Within r2SCAN+rVV10, GeSi$_{2}$O$_{6}$ [P4$_{2}$/mnm, #136] is found to have a magnetic moment per atom of 0.00 μB/atom.

Within r2SCAN, Zr$_{9}$Ga$_{2}$C$_{6}$ [P$\bar{3}$m1, #164] is found to have a magnetic moment per atom of 0.00 μB/atom.

Within r2SCAN, K$_{2}$ZnSb(SH)S$_{3}$ [P$\bar{1}$, #2] is found to have a magnetic moment per atom of 0.00 μB/atom.

Co$_{24}$TaSe$_{50}$ [P$\bar{3}$m1, #164] was studied in r2SCAN+rVV10, where its magnetic moment per atom equals 0.00 μB/atom.

Within r2SCAN, Ba$_{3}$Ta$_{5}$ReO$_{9}$(PO$_{4}$)$_{6}$ [P1, #1] (remark: the magnetic order is undecided) is found to have a magnetic moment per atom of 0.04 μB/atom.

TiRh$_{3}$Ir$_{8}$ [P$\bar{3}$m1, #164] was studied in r2SCAN, where its magnetic moment per atom equals 0.00 μB/atom.

Sc$_{2}$Hf$_{5}$NbN$_{8}$ [P4/mmm, #123] was studied in r2SCAN, where its magnetic moment per atom equals 0.00 μB/atom.

Within r2SCAN, Ru2FeSn [Fm-3m] is found to have a magnetic moment per atom of 1.09 μB/atom. In the lab, it shows a saturation moment per atom of 0.825 μB (Heusler, 77 K, in a field of 7 kOe).